Simulation summary

| Compound | Symmetry | System | Theory | Remark | Result |
|---|---|---|---|---|---|
| NH₃(ads) → NH₂(ads) + H(ads) on Ir(111) at an O precoverage of 9.7 nm⁻² | - | supercell area of 1.03 nm² | harmonic transition-state theory on RPBE//rev-vdW-DF2 | the barrier may be too high, as the path starts above the reactants' lowest state; the layer rearranges into a higher form than its reference, and a lower one may exist; the search may have missed a lower arrangement of the layer | log10 γ (reaction probability per gas-phase collision with the surface, no blocking by the layer, 300 °C) -15.3 |
| Ni at the fcc Cu Σ13 (320)[001] symmetric tilt boundary | - | 0.69 nm² per solute atom | r²SCAN | this method missed its lab check | solute binding energy at the most stable site relative to a substitutional site in bulk Cu, negative if bound 0.00 eV |
| rutile SnO₂ | - | substitutional Re on the Sn site, charge +2, spin 1/2, about D2h symmetry, nucleus: Re with 6 O at 1.89 to 1.94 Å, part of the defect and with the most spin | PBEsol on HSE06 geometries | - | net unpaired spin inside the atomic Voronoi polyhedron 0.662 electrons |
| amorphous 4:1:1 indium-gallium-zinc oxide | - | In atom (bonded to 6 O; 2.79 Å from the defect) at interstitial H (charge +1; as a hydroxyl; nearest metals Ga at 2.7 Å, Ga at 2.7 Å, In at 2.8 Å, In at 2.8 Å and In at 3.0 Å) | HSE06 on r2SCAN geometries | such values missed their lab check, which had only other elements; a learned potential made the glass | indium-115 quadrupolar coupling C_Q 248 MHz |
| trigonal V₂N | #162 | C interstitial defect, p(CH₄) = p(H₂) = 1 bar, assuming no compound formation | r²SCAN | not checked against measurements; the lowest interstitial has a host atom off its site, which may take a high barrier to reach; in the undisturbed crystal it would dissolve less, bind to vacancies more strongly and perhaps move faster; beyond the dilute limit, so only a formal value | common logarithm of the equilibrium C-to-host atom ratio in solid solution at 400 °C -1.4; common logarithm of the equilibrium C-to-host atom ratio in solid solution at 800 °C 1.3 |
| a single Mn adatom at an A step (with a square microfacet) of Rh(111) | - | - | transition-state theory on RPBE with PBEsol's prefactor | the same calculation in r2SCAN+rVV10 missed its lab check on barriers | hopping rate per path for step descent at 25 °C 210000 s⁻¹; hopping rate per path for step descent at 100 °C 5.2e+06 s⁻¹; hopping rate per path for step descent at 250 °C 2e+08 s⁻¹; hopping rate per path for step descent at 400 °C 1.6e+09 s⁻¹ |
| otherwise bare InAs(110) | - | reaction Ga(CH3)2* → GaCH3* + CH3* (decomposition of an adsorbed fragment; the group's CH3 moves to a surface In atom that is bonded to its site, and its Ga atom bonds to a surface As atom that is two bonds from its site) at two bonded surface atoms (In-CH3 and As-Ga(CH3)2), 1.57 nm² supercell | transition-state theory on rev-vdW-DF2//r2SCAN+rVV10 | r2SCAN+rVV10 missed its lab check on barriers | log10 of the rate constant in s⁻¹ at 400 °C 5.6; log10 of the rate constant in s⁻¹ at 550 °C 7.0; log10 of the rate constant in s⁻¹ at 700 °C 7.9 |
| O segregated at the fcc Al Σ5 (310)[001] symmetric tilt GB | - | interstitial segregant, 0.99 atoms/nm² of boundary | PBEsol + Landauer transport | the same calculation in r2SCAN missed its lab check on pure metals' clean boundaries; may not be converged | solute contribution to the specific grain boundary resistance 0.063 fΩ m²; RA 0.381 fΩ m²; mean electron reflectivity 36.6 %; Landauer conductance per unit cross-sectional area 0.9606 ×10¹⁵ S/m² |